Computed values

compound; space group; system; method; result
Ca3Cu2O5; Immm; -1% biaxial strain in the (010) plane; PET-MAD-S 1.6 (machine-learned potential); "elastic strain energy 1.736 meV per atom; mean in-plane normal stress in the tension-positive convention -2.381 GPa"
orthorhombic InScYN3; #44; uniaxial strain ∥ [001]: -0.75%; MS2; "elastic strain energy 0.755 meV per atom; uniaxial normal stress (compression negative) -2.167 GPa"
triclinic Pt3Co3ReMn2V3; #2; (100)-plane biaxial strain: -1.5%; PET-OMat-S (machine-learned potential); "elastic strain energy 7.280 meV per atom; mean in-plane normal stress in the tension-positive convention -6.698 GPa"
cubic Cu4PtNb; #216; (001)-plane biaxial strain: +3.6%; PET-MAD-S 1.6 (machine-learned potential); "elastic strain energy 30.31 meV per atom; mean in-plane normal stress in the tension-positive convention 10.21 GPa"
monoclinic Hg5S3Se2; #8; uniaxial strain ∥ [010]: +2.4%; PET-OMAD-S (machine-learned potential); "elastic strain energy 1.989 meV per atom; uniaxial normal stress (compression negative) 1.004 GPa"
monoclinic Pb7STe6; #12; (001)-plane biaxial strain: +0.5%; SevenNet-0 (machine-learned potential); "elastic strain energy 0.360 meV per atom; mean in-plane normal stress in the tension-positive convention 0.336 GPa"
GaIn5As3Sb3; Pmm2; +1.2% uniaxial strain along [100]; PET-OMat-S (machine-learned potential); "elastic strain energy 0.831 meV per atom; uniaxial normal stress (compression negative) 0.694 GPa"
TiAl3-type InPd3; -; shear strain of +2.4% between the [100] and [001] directions; PET-OMat-S (machine-learned potential); "elastic strain energy 2.196 meV per atom; shearing stress (τ) 1.770 GPa"